First-principles data

r2SCAN gives the Pt-Ga compound Pt3Ga2 (P63/mmc) an optical dielectric constant (real part, 633 nm) of 8.5 and an imaginary dielectric function ε_2(633 nm) of 24. r2SCAN gives the Nb-Sn-Bi compound Nb12Sn3Bi (Pmmm) an optical dielectric constant (real part, 633 nm) of 2.0 and an imaginary dielectric function ε_2(633 nm) of 27. r2SCAN predicts that ZrTiAuIn (P4mm) has an optical dielectric constant (real part, 633 nm) of 0.51 and an imaginary dielectric function ε_2(633 nm) of 15. r2SCAN gives the Mg-Ga-Sn compound Mg6GaSn (P4/mmm) an optical dielectric constant (real part, 633 nm) of -27 and an imaginary dielectric function ε_2(633 nm) of 36. r2SCAN gives TiNb3Mo (Cm) an optical dielectric constant (real part, 633 nm) of -5.0 and an imaginary dielectric function ε_2(633 nm) of 22. r2SCAN gives the Pd-Au-In compound PdAu6In (Amm2) an optical dielectric constant (real part, 633 nm) of -12 and an imaginary dielectric function ε_2(633 nm) of 12. r2SCAN gives CrFeAs (chromium iron arsenide) (P-62m) an optical dielectric constant (real part, 633 nm) of 6.1 and an imaginary dielectric function ε_2(633 nm) of 17. r2SCAN gives IrZn2Ga (P63/mmc) an optical dielectric constant (real part, 633 nm) of 1.6 and an imaginary dielectric function ε_2(633 nm) of 12. r²SCAN+rVV10 predicts that Sr3SbSe4 (I4/mmm) has an optical dielectric constant (real part, 633 nm) of 2.0 and an imaginary dielectric function ε_2(633 nm) of 0.25. r2SCAN gives the Pt-Ag-Au compound Pt2Ag5Au5 (C2/m) an optical dielectric constant (real part, 633 nm) of -9.3 and an imaginary dielectric function ε_2(633 nm) of 13. r2SCAN gives the Mn-Pd-Ga-Sn compound Mn2Pd4GaSn (R-3m) an optical dielectric constant (real part, 633 nm) of -4.7 and an imaginary dielectric function ε_2(633 nm) of 7.9. r2SCAN predicts that the Sr-Ca-Ni-Sn compound SrCaNi4Sn2 (P-6m2) has an optical dielectric constant (real part, 633 nm) of -0.52 and an imaginary dielectric function ε_2(633 nm) of 9.7. r2SCAN gives VW3Mo4 (Pmmm) an optical dielectric constant (real part, 633 nm) of -0.78 and an imaginary dielectric function ε_2(633 nm) of 26. r2SCAN gives CaAu2Ge (Cmcm) an optical dielectric constant (real part, 633 nm) of 3.6 and an imaginary dielectric function ε_2(633 nm) of 15. r2SCAN predicts that TaNb6Mo5 (Cmmm) has an optical dielectric constant (real part, 633 nm) of -3.2 and an imaginary dielectric function ε_2(633 nm) of 21. r2SCAN predicts that YAuSb2 (yttrium gold antimonide) (P4/nmm) has an optical dielectric constant (real part, 633 nm) of 3.5 and an imaginary dielectric function ε_2(633 nm) of 25.